DFT results

Calculations on electron-impact cracking of SbOBr gas to SbBr⁺ + O + 2e⁻ with B2GP-PLYP-D3(BJ)//ωB97X-D3(BJ) (remark: not checked against measurements) yield a thermochemical reaction threshold ΔE(0 K) of 12.65 eV.
With ωB97M-V//ωB97X-D3(BJ), we obtain for dissociative electron attachment to gas-phase SnH2(NH2) yielding SnH(NH2)⁻ + H (remark: not checked against measurements) a thermochemical reaction threshold ΔE(0 K) of 1.00 eV.
Calculations on the gas-phase ion-pair formation e⁻ + Se(SiH3)Cl → SeCl⁻ + SiH3⁺ + e⁻ with B2GP-PLYP-D3(BJ)//ωB97X-D3(BJ) (remark: not checked against measurements) yield a thermochemical reaction threshold ΔE(0 K) of 8.62 eV.
Calculations on the gas-phase dissociative electron attachment e⁻ + Bi(OMe)3 → Bi(OMe)2 + OCH3⁻ with ωB97M-V//ωB97X-D3(BJ) (remark: not checked against measurements) yield a thermochemical reaction threshold ΔE(0 K) of 1.26 eV.
With CCSD(T)//ωB97X-D3(BJ), we obtain for the gas-phase dissociative ionization e⁻ + BMe2(OH2) → BMe(OH2) + CH3⁺ + 2 e⁻ (remark: not checked against measurements; a ligand is only loosely held, with no true bond) a thermochemical reaction threshold ΔE(0 K) of 12.88 eV.
Calculations on the gas-phase dissociative ionization e⁻ + GaH(OMe) → GaH + OCH3⁺ (rearranged) + 2 e⁻ with ωB97M-V//ωB97X-D3(BJ) (remark: not checked against measurements) yield a thermochemical reaction threshold ΔE(0 K) of 9.38 eV.
Calculations on the Rh(NH3)⁻ + CO channel of dissociative attachment to Rh(CO)(NH3) in the gas phase with B2GP-PLYP-D3(BJ)//ωB97X-D3(BJ) (remark: not checked against measurements; spin-contaminated) yield a thermochemical reaction threshold ΔE(0 K) of 2.85 eV.
Calculations on the gas-phase dissociative ionization e⁻ + IrCp(C2Me2) → Ir(C2Me2)⁺ + Cp + 2 e⁻ (C2Me2: 2-butyne) with ωB97M-V//ωB97X-D3(BJ) (remark: not checked against measurements; a ground state's spin is unsure) yield a thermochemical reaction threshold ΔE(0 K) of 11.81 eV.
With r2SCAN-D4//ωB97X-D3(BJ), we obtain for the gas-phase dissociative electron attachment e⁻ + SiF3(StBu) → SiF3 + StBu⁻ (remark: not checked against measurements) a thermochemical reaction threshold ΔE(0 K) of 1.94 eV.
Calculations on the appearance of Br⁺ from gaseous AsClBr under electron impact (co-products: AsCl + 2 e⁻) with B2GP-PLYP-D3(BJ)//ωB97X-D3(BJ) (remark: not checked against measurements) yield a thermochemical reaction threshold ΔE(0 K) of 14.26 eV.
Calculations on the appearance of H⁺ from gaseous TaH2F3 under electron impact (co-products: TaHF3 + 2 e⁻) with ωB97M-V//ωB97X-D3(BJ) (remark: not checked against measurements) yield a thermochemical reaction threshold ΔE(0 K) of 16.23 eV.
With ωB97M-V//ωB97X-D3(BJ), we obtain for the electron-impact fragmentation of C2H3Cl gas into a rearranged CHClCH⁺ cation and the atomic anion H⁻ (parent molecule: chloroethylene) (remark: not checked against measurements) a thermochemical reaction threshold ΔE(0 K) of 11.88 eV.
Calculations on the gas-phase dissociative electron attachment e⁻ + SiF3(dmp) → SiF2(dmp)⁻ (rearranged) + F (dmp: 3-dimethylaminopropyl) with B2GP-PLYP-D3(BJ)//ωB97X-D3(BJ) (remark: not checked against measurements) yield a thermochemical reaction threshold ΔE(0 K) of 5.58 eV.
With B2GP-PLYP-D3(BJ)//ωB97X-D3(BJ), we obtain for the gas-phase dissociative ionization e⁻ + CoCl2(OMe2) → CoCl(OMe2) + Cl⁺ + 2 e⁻ (remark: not checked against measurements; spin-contaminated) a thermochemical reaction threshold ΔE(0 K) of 16.55 eV.
With ωB97M-V//ωB97X-D3(BJ), we obtain for the gas-phase dissociative electron attachment e⁻ + Ni(dmamp)2 → Ni(dmamp)⁻ + dmamp (dmamp: 1-dimethylamino-2-methyl-2-propoxo) (remark: not checked against measurements; the double hybrid and the other functionals disagree; a ground state's spin is unsure) a thermochemical reaction threshold ΔE(0 K) of 4.29 eV.
With CCSD(T)//ωB97X-D3(BJ), we obtain for the gas-phase dissociative electron attachment e⁻ + SnMe3F → SnMe3⁻ + F (remark: not checked against measurements) a thermochemical reaction threshold ΔE(0 K) of 3.76 eV.